First-principles data

At the r²SCAN level, an In atom (with a share of the trapped electrons; neighbours O at 2.15, 2.29, 2.32 and 2.40 Å; nearest metal Zn at 2.73 Å; 2.06 Å from the defect) at an O vacancy (charge 0; the missing O was bonded to 2 In, 1 Ga and 1 Zn; nearest metals In at 2.1 Å, Zn at 2.2 Å, In at 2.3 Å, Ga at 2.4 Å and Zn at 3.3 Å) in amorphous InGaZnO4 (remark: not checked against measurements; a learned potential made the glass; with the core hole its sign may differ) shows an initial-state In 1s binding-energy shift (relative to its element's mean in the defect-free film) of 0.23 eV and an initial-state In 1s binding-energy shift (relative to the same atom without the defect) of -0.15 eV.